evGW0@r²SCAN gives GaScN2 [R-3m] (uniaxial strain ε = +2.4% along [11-20]) a calculated bandgap energy of 2.75 eV.
r²SCANh predicts that RuNbAs [F-43m] has a calculated bandgap energy of 1.08 eV.
HSE06 predicts that Al3InSb4 [P-43m] (P = 1 GPa) has a calculated bandgap energy of 1.51 eV.
PBEsol predicts that Ca2SrO3 [P-3m1] (P = 3 GPa) has a calculated bandgap energy of 3.26 eV.
LDA predicts that Al2In4PSb5 [P3m1] has a calculated bandgap energy of 0.00 eV.
LDA predicts that Be2PN3 [Cmc2_1] has a calculated bandgap energy of 4.73 eV.
WC predicts that Ga3PSb2 [I-4m2] (P = 1.5 GPa) (remark: doubtful: the gap is so narrow that the bands may be crossed or inverted) has a calculated bandgap energy of 0.09 eV.
HSEsol predicts that MgHf2C [R3m] has a calculated bandgap energy of 0.00 eV.
HSE06 gives Sc2GaAl3 [R-3m] a calculated bandgap energy of 0.00 eV.
DD-r²SCANH predicts that Ca2Ge2TeSe3 [Pm] has a calculated bandgap energy of 2.01 eV.
HSE06 predicts that Mg4ZnS2Te2Se [Cm] has a calculated bandgap energy of 2.83 eV.
LDA predicts that ZnTi2N [C2/m] has a calculated bandgap energy of 0.00 eV.
PBEsol+D3(BJ) gives Mg5SSe4 [Immm] (uniaxial strain ε = +3.6% along [010]) a calculated bandgap energy of 1.71 eV.
PBEsol predicts that Rb6H4IBr [C2/m] (in the Cs6H4IBr lattice) has a calculated bandgap energy of 2.94 eV.
HSE06 predicts that SrTeF6 [C2/m] has a calculated bandgap energy of 5.68 eV.
HISS predicts that HfNb2 [P-62m] has a calculated bandgap energy of 0.00 eV.
HSE06 predicts that BiBaO2I [I4mm] has a calculated bandgap energy of 2.92 eV.
Experimentally, Mg2SiO4 (forsterite, Pnma) has a band gap of 8.8 eV (298 K, approximate value). HSE06 predicts that magnesium orthosilicate [P-3m1] has a calculated bandgap energy of 6.68 eV.
HSE06+D3(BJ) predicts that Hf2Zr2S3Se5 [P3m1] has a calculated bandgap energy of 0.80 eV.
AK13 gives CSi7 [Pmm2] a calculated bandgap energy of 0.32 eV.
PBEsol predicts that AuAgY2Ca2Se2Te4 [Amm2] (in the Sr2Y2AgAuSe2Te4 lattice) has a calculated bandgap energy of 0.80 eV.
PBEsol predicts that BaMg2As2O8 [R-3] (at 6 GPa) has a calculated bandgap energy of 3.66 eV.
HSE06 predicts that CuPd2Mn [Fm-3m] has a calculated bandgap energy of 0.00 eV.
evGW@r²SCAN gives Na2CaSiSTe3 [Cm] (in the CaAg2SiSTe3 lattice) a calculated bandgap energy of 3.60 eV.
HSE06 gives KNaF2 [R-3m] a calculated bandgap energy of 8.15 eV.
HSE06 predicts that CuNa2As [Cmcm] has a calculated bandgap energy of 1.28 eV.
vdW-DF-cx predicts that Ag2Sc2C [R-3m] has a calculated bandgap energy of 0.00 eV.
Measurements on unstrained LiNbO3 (R3c) find an optical gap of 3.78 eV (single crystal, indirect, non-reduced crystal, optical absorption). MN15-L predicts that rhombohedral LN [R3c] (+1% isotropic strain within the (0001) plane) has a calculated bandgap energy of 4.24 eV.
PBEsol predicts that InCuBe2S4 [I-42m] has a calculated bandgap energy of 1.63 eV.
Experimentally, AlPd2Hf (L2_1, Fm-3m) has a band gap of 0 eV (a metal, no gap). M06-SX gives AlPd2Hf [I4/mmm] a calculated bandgap energy of 0.00 eV.
HSE06 gives NiPdO2 [R-3m] (+0.5% isotropic strain within the (0001) plane) a calculated bandgap energy of 0.00 eV.
HSE06 gives Sc2Sr2O5 [C2/m] (P = 5 GPa) a calculated bandgap energy of 4.91 eV.